With DFT-PBEsol, we obtain for As substituting for Sb in Mg3Pd4Sb (R-3m) (1 in 4) a ΔE_sub of 0.43 eV.

Calculations on a neutral Sc vacancy (12-fold site) in Sc3Si (Pnma) (32-atom cell, Sc-rich) with DFT (r2SCAN) yield an energy of formation of 2.79 eV.

Calculations on WMo2Co2 (I4mm, No. 107) with mBEEF yield a net spin moment of 0.39 Bohr magnetons per atom.

Calculations on Ca3Ag3PSb2 (P-62m, No. 189) with DFT (LDA) (remark: doubtful: it includes the strain energy of another functional's geometry) yield a formation energy per atom of -0.73 eV/atom.

Calculations on the (11-20) surface of InGa4N2As3 (R3m) (5.6 Å film) with hybrid DFT (HSE06) (remark: doubtful: the cell's symmetry or starting geometry may have kept it from a lower structure) yield a calculated E_gap of 1.22 eV.

With HISS, we obtain for In substituting for Ga (In_Ga) in Y2Rh3GaGe4 (P-4m2, No. 115) (site fraction 1/4) a DOS near EF (about ±0.4 eV) of 0.329 states/eV per atom.

With PET-OMat-S+D3(BJ) (machine-learned potential), we obtain for Ga substituting for Zn (site 2 of 3) in CsCdZn3As3 (Pmm2) (1 in 12) a ΔE_sub of 0.20 eV.

With DFT (r2SCAN), we obtain for SrSnS3(11-20) (R-3, No. 148) (13.6 Å thick) an electron affinity χ of 4.38 eV.